First-principles data

[PBE+D3(BJ)] Se (P3121, No. 152), +1% strain applied along the [11-20] axis: lattice constant a = 4.061 angstrom, c = 5.126 angstrom, ρ = 5.339 g/cm3, mean NN distance = 2.442 angstrom, shortest Se–neighbor distance in the first coordination shell = 2.442 angstrom, maximum first-shell Se–neighbour separation r_max = 2.445 angstrom; vs measured: unstrained Se (grey, hexagonal (A8), P3121): a = 4.364, c = 4.959 Å (293 K); unstrained Se (metallic, P3121): density = 4.79 g/cm³ (298 K)
[r²SCAN] Ag3Cu3Sn2 (P-6m2, No. 187), +1.2% strain applied along the [1-100] axis: cell volume per atom = 16.7 Å³ per atom
[DFT-LDA] NiSnNb2O8 (C2/m) (remark: doubtful): direction-averaged hole mass mh (harmonic mean) = 6.223 m₀
[HSE] Cd4GeS6 (Cc, No. 9), lattice fixed to that of Cd4SiS6: calculated min. direct gap = 2.525 eV; vs measured: unstrained Cd4GeS6 (Cc): band gap = 2.52 eV